Computed values

the gas-phase protolysis MoOCl4 + HI → MoOCl3I + HCl by PW6B95-D3(BJ)//ωB97X-D3(BJ) (remark: the same calculation in ωB97M-V missed its lab check on activation energies) → enthalpy barrier at 298 K with respect to the free reactants on the singlet potential energy surface 42.3 kJ/mol
L12 Al3Sc (space group Pm-3m), Ru on Sc's site by DFT-PBEsol (remark: not checked against measurements) → ΔE^f (hydrostatic, ΔV/V0 = -1.5%) -57 meV, ΔE^f (hydrostatic, ΔV/V0 = +1.5%) 52 meV, strain-induced change in formation energy for the most favourable defect orientation, (001) biaxial strain of -2% -215 meV, strain-induced change in formation energy for the most favourable defect orientation, (001) biaxial strain of +2% 22 meV, E_form(ε = -1%) − E_form(ε = 0), uniaxial σ ∥ [100], lowest-energy orientation -43 meV, E_form(ε = +1%) − E_form(ε = 0), uniaxial σ ∥ [100], lowest-energy orientation -14 meV
α-germanium, substitutional Li, q = -1, S = 2/2, without phonon–carrier scattering, n_def = 1×10²⁰ cm⁻³ by HSE06 (partly with r²SCAN force constants) + T-matrix and Boltzmann transport (remark: the same calculation in r2SCAN missed its lab check on dopants that give free carriers; leaves out scattering by the defect's spin or reorientation; rough, as its electronic state depends on the k-points; rough, as an atom is too loosely held to be harmonic) → lattice thermal conductivity (T = 300 K, boundary mean free path Λb = 20 nm) 6.03 W/mK, lattice thermal conductivity (T = 300 K, boundary mean free path Λb = 100 nm) 9.74 W/mK, lattice thermal conductivity (T = 300 K, boundary mean free path Λb = 1000 nm) 13.4 W/mK
gas-phase dissociative electron attachment e⁻ + Ta(NtBu)F → Ta(NtBu) + F⁻ by r²SCAN-D4//ωB97X-D3(BJ) (remark: not checked against measurements) → thermodynamic energy threshold E_thr at 0 K 3.11 eV